Simulation summary

compound & symmetry & method & remark & enthalpy of formation [eV per atom] \\
\hline
Pt$_3$Pd$_2$Cu & P$\bar{3}$m1, no. 164 & HSE & - & -0.1 \\
ScNiGa & P6$_3$/mmc, no. 194 & DFT-LDA & doubtful: it includes the strain energy of another functional's geometry & -0.7 \\
InGa$_3$AsP$_3$ & R3m, no. 160 & HSE & - & -0.4 \\
RbLaSSe & R3m & r²SCAN+SOC & doubtful: it includes the strain energy of another functional's geometry & -2.1 \\
HfPd$_5$Zn & P4/mmm, no. 123 & GGA-PBEsol & - & -0.6 \\
FeIrSi$_2$ & P4/mmm, no. 123 & GGA-PBEsol & - & -0.5 \\
LiAuC2 & P-6m2 & PET-MAD-S 1.6 (machine-learned potential) & - & 0.1 \\
CrPb$_3$SeTe$_3$ & R3m, no. 160 & r²SCAN & - & -0.5 \\
ordered Ge$_{0.5}$Si$_{0.5}$O$_2$ & Cmmm, no. 65 & RPA@r²SCAN & - & -2.4 \\
LiPd$_2$H & Fd$\bar{3}$m, no. 227 & MACE-MPA-0 (machine-learned potential) & - & -0.1 \\
ordered Mg$_{0.75}$Hg$_{0.25}$Se & Cmmm, no. 65 & r²SCAN & - & -1.1 \\
YInGa & P3m1 & BEEF-vdW & - & -0.4 \\